{"compound": "H-covered Si(001)-2×1, strained by −1.5% in its plane", "system": "neutral S atom on Si's site, 2.29 nm² cell", "method": "HSE06-D3(BJ)//r2SCAN+rVV10", "remark": "r2SCAN+rVV10 missed its lab check", "segregation energy from layer 9 to layer 3 (between dimer rows), negative if favorable [eV]": -0.03, "segregation energy from the ninth to the fourth atomic layer (between the dimer rows), negative if favourable [eV]": 0.10, "segregation energy from the ninth to the fourth atomic layer (under a dimer row), negative if favourable [eV]": 0.02, "sixth-layer segregation energy, referenced to the ninth layer, negative if favourable [eV]": -0.01}
{"compound": "clean silicon(001)-2×1 with its top two layers of germanium", "system": "neutral Pb atom on Si's site, surface cell area 2.36 nm²", "method": "HSE06-D3(BJ)//r2SCAN+rVV10", "remark": "r2SCAN+rVV10 missed its lab check", "segregation energy from layer 9 to layer 3 (between dimer rows), negative if favorable [eV]": -0.33, "segregation energy from the ninth to the fourth atomic layer (between the dimer rows), negative if favourable [eV]": -0.20, "segregation energy from the ninth to the fourth atomic layer (under a dimer row), negative if favourable [eV]": 0.04, "sixth-layer segregation energy, referenced to the ninth layer, negative if favourable [eV]": -0.03}
{"compound": "clean Si(001)-2×1 at an in-plane strain of +3.0%", "system": "neutral N atom on Si's site, surface cell area 2.51 nm²", "method": "r2SCAN+rVV10", "remark": "this method missed its lab check; a bare dimer is flat rather than buckled in some state; includes a rearrangement of the surface; its electronic state is in doubt; on this stretched face a flat dimer may be lower", "segregation energy from layer 9 to layer 3 (between dimer rows), negative if favorable [eV]": 0.05}
{"compound": "clean silicon (001) surface with a 2×1 reconstruction", "system": "neutral Te atom on Si's site, surface cell area 2.36 nm²", "method": "r2SCAN+rVV10", "remark": "this method missed its lab check; a structure isn't fully relaxed; its electronic state is in doubt; may include the trapping of the dopant's carrier", "segregation energy from layer 9 to layer 3 (between dimer rows), negative if favorable [eV]": -0.75, "segregation energy from the ninth to the fourth atomic layer (between the dimer rows), negative if favourable [eV]": -0.69}